Cd7S5Se2 (space group I-4m2) (+3.38% shear strain between [001] and [110]) was studied in DFT-PBEsol, where its theoretical band gap E_g equals 0.73 eV.

Within DFT-PBEsol, Ge2 O6 Zr1 (space group No. 21) (remark: doubtful) is found to have a direction-averaged hole mass m_h (harmonic mean) of 2.857 m_e.

Within MACE-MPA-0 (machine-learned potential), Hf1 O4 Zr1 (space group No. 12) (biaxially strained by +1% in the (010) plane, cell otherwise fixed) is found to have an energy difference ΔE with respect to the unstrained lattice of 3.629 meV per atom and a mean in-plane stress (negative in compression) of 5.081 GPa.

O6 Pb2 Ti1 Zr1 (space group No. 123) was studied in revPBE, where its theoretical lowest direct bandgap equals 1.625 eV.

Ca1 O6 Pb1 Ti2 (space group No. 121) was studied in TPSS (remark: doubtful), where its direction-averaged hole mass m_h (harmonic mean) equals 1.093 m_e.

Cu1 In1 Se2 (space group No. 115) ((001) in-plane biaxial strain of +2%) was studied in PET-OMat-S (machine-learned potential), where its energy difference ΔE with respect to the unstrained lattice equals 3.667 meV per atom and its mean in-plane stress (negative in compression) equals 1.132 GPa.

Co2 Ru1 Si6 (space group No. 71) was studied in DFT-PBEsol, where its atomic volume equals 13.2 Å³/atom.

Ag1 In1 Ni1 (space group No. 156) (-1% [11̄00] uniaxial strain) was studied in DFT-PBEsol, where its cell parameter a equals 4.406 Å, its c lattice constant equals 5.530 Å, its theoretical density equals 9.967 g/cm³, its average distance from each atom to its closest neighbor equals 2.671 Å, its shortest Ni nearest-neighbour distance equals 2.655 Å and its maximum distance from Ni to its first-shell neighbors equals 3.254 Å.